When monoclinic Cd4ZnHgSe5Te in Cm, monoclinic (+1.5% uniaxial strain along [001]) is calculated with PET-OMat-S (machine-learned potential), the strain energy is 0.854 meV atom⁻¹ and the uniaxial stress (+ tensile, − compressive) is 0.605 GPa.
When rhombohedral V3Al2C2N3 in R3m, rhombohedral is calculated with DFT (PBEsol), the heat of formation is -0.89 eV atom⁻¹.
When tetragonal NOClF4 in I4cm, tetragonal (at 1 GPa) is calculated with HSE06+D3, the lattice constant a is 6.028 Å, the unit-cell parameter c is 10.54 Å, the ρ is 2.452 g/cc, the average nearest-neighbor distance is 1.576 Å, the shortest O nearest-neighbour distance is 1.086 Å and the maximum distance from O to its first-shell neighbors is 1.086 Å.
We ran r2SCAN meta-GGA on monoclinic CsRbPdSe2 in C2/m, monoclinic (C2/m order with 36% unlike pairs) and found that its mean atomic volume is 31.1 Å³/atom.